DFT results

Crystal, Symmetry, System, Method, Remark, Result, observed
TiO2 (titania), P6_222, under 6 GPa, LDA, -, calculated direct band gap 3.825 eV, "TiO2 (anatase, I41/amd) at ambient pressure: smallest direct gap = 3.5 eV"
InGaN2 (indium gallium nitride), R3m, -, LDA, -, heat of formation -0.42 eV/atom, -
MgHgS2 (magnesium mercury sulfide), R3m, "(0001) biaxial strain, ε_∥ = +3%, ε_⊥ = 0", vdW-DF-cx, -, softest optical mode frequency at q = 0 (negative if unstable) 56.84 cm⁻¹, -
InAl5 intermetallic, C2/m, -, SevenNet-l3i5 (machine-learned potential), without LO-TO splitting, ω_max(Γ) 255 cm⁻¹, -